First-principles data

Within PET-MAD-S 1.6 (machine-learned potential), CaSF (C2/m, #12) is found to have a lowest optical phonon at the zone centre (negative if imaginary) of 85.19 cm⁻¹.
gamma AlTi (-1% uniaxial strain along [001]) was studied in BEEF-vdW, where its lowest optical phonon at the zone centre (negative if imaginary) equals 269.9 cm⁻¹.
MoNbW8 (P-1, #2) (-4.5% biaxial strain in the (001) plane) was studied in GGA-PBEsol, where its lowest optical phonon at the zone centre (negative if imaginary) equals 137.3 cm⁻¹.
ordered AlP0.8Sb0.2 (Cm, #8) was studied in r²SCAN, where its lowest optical phonon at the zone centre (negative if imaginary) equals 78.07 cm⁻¹.
Within r²SCAN, RhMnHf2 (P4/mmm, #123) (-1.6% uniaxial strain along [110]) is found to have a lowest optical phonon at the zone centre (negative if imaginary) of 82.83 cm⁻¹.
Within HSE, Al2In2NP3 (Pmm2, #25) (+3% uniaxial strain along [010]) is found to have a lowest optical phonon at the zone centre (negative if imaginary) of 73.82 cm⁻¹.
Within r²SCAN, Ga2In3P3Sb2 (R3m, #160) (+3% uniaxial strain along [1-100]) is found to have a lowest optical phonon at the zone centre (negative if imaginary) of 27.31 cm⁻¹.
Within r2SCAN+D4, 9R perovskite BaSiO3 (-4.5% uniaxial strain along [1-100], other dimensions held) is found to have a lowest optical phonon at the zone centre (negative if imaginary) of 120.0 cm⁻¹, a mean electronic relative permittivity of 3.699 and a long-wavelength refractive index (mean over directions) of 1.923. In experiments on unstrained BaSiO3 (P212121), the refractive index is 1.67.
LaZr2NbO8 (I-4) was studied in SevenNet-0+D3(BJ) (machine-learned potential), where its lowest optical phonon at the zone centre (negative if imaginary) equals 79.67 cm⁻¹.
Within r²SCAN, rhombohedral Ni3C (+2% biaxial strain in the (10-10) plane) is found to have a lowest optical phonon at the zone centre (negative if imaginary) of 127.4 cm⁻¹.
Within GGA-PBEsol, Al3In3P5As (P3m1, #156) is found to have a lowest optical phonon at the zone centre (negative if imaginary) of 35.65 cm⁻¹, a mean lattice thermal conductivity at 300 K of 18.35 W/(m K), a lattice thermal conductivity across the c axis at 300 K of 23.00 W/(m K) and a mean lattice thermal conductivity at 300 K with a single isotope of each element of 18.38 W/(m K).
La3CSb (Pm-3m, #221) was studied in GGA-PBEsol, where its lowest optical phonon at the zone centre (negative if imaginary) equals 86.31 cm⁻¹.